Calculated properties

1. Hf2N [P-3m1, No. 164]: TM calculated bandgap 0.00 eV
2. ordered In0.5Ga1.5NSb [C2, No. 5]: r²SCAN unit cell dimension a 11.63 Å, b-axis lattice constant 5.392 Å, lattice constant c 5.539 Å
3. CoCu(10-11) surface [R-3m, No. 166], 8.5 Å film: GGA-PBEsol electronic DOS in a window of about ±0.2 eV centered on the Fermi energy 0.737 states/eV per atom, spin polarization near the Fermi level -53.11 %, maximum spin magnetic moment on a single atom 1.694 Bohr magnetons
4. ScIrAl2 [Cmcm]: r²SCAN electronic DOS in a window of about ±0.2 eV centered on the Fermi energy 0.527 states/eV per atom